Calculations on intermetallic CaScRh<sub>2</sub> (#123) with PET-OMat-S (machine-learned potential) yield a V/N of 18.4 Å^3/atom.